Computed values

Calculations on the recoil ejection of F from the surface of AlN(0001) with an F to top-Al ratio of 3:4 (F recoil perpendicular to and away from the surface, outermost site, 1 F–Al surface bond, cell area 1.00 nm², 0 K) with r2SCAN molecular dynamics (remark: not checked against measurements) yield an estimated asymptotic outward kinetic energy of F for an initial recoil energy of 10.13 eV of 2.60 eV.
Calculations on the recoil ejection of F from the surface of monoclinic HfO$_2$(-111), initially bare, with 1.5 HF per nm² added (F bonded to 1 surface Hf atom and 0.07 Å lower than the highest atom, initial velocity along the outward normal, 1.31 nm² supercell, T = 0 K) with r2SCAN molecular dynamics (remark: not checked against measurements; it probably comes clear as an ion, and the cost of making it neutral is counted) yield an estimated asymptotic outward kinetic energy of F for an initial recoil energy of 8.014 eV of 0.18 eV.